Simulation summary

| Formula | Symmetry | System | Method | Distance between the Ti-N neighbours that the load stretches most (at 12.5% tensile strain) [Å] | Distance between the Ti-N neighbours that the load stretches most (at 15% tensile strain) [Å] | Distance between the Ti-N neighbours that the load stretches most (at 17.5% tensile strain) [Å] | Distance between the Ti-N neighbours that the load stretches most (at 20% tensile strain) [Å] |
|---|---|---|---|---|---|---|---|
| titanium mononitride | Fm-3m | ordered alloy with boron at a site fraction x = 1/8 on the nitrogen sublattice, neutral Ti8N7B cell of symmetry Fm-3m, in tension along [100], other stresses relaxed | DFT (r2SCAN) | 2.562 | 2.659 | 2.756 | 2.846 |